First-principles data

crystal; symmetry; theory; remark; mixing enthalpy with respect to Fm-3m CaF2 and Fm-3m MgF2 [meV atom⁻¹]
Ca3F8Mg; Pm-3m; GGA-PBEsol; doubtful: the cell and its end members may not have kept one structure; 27.46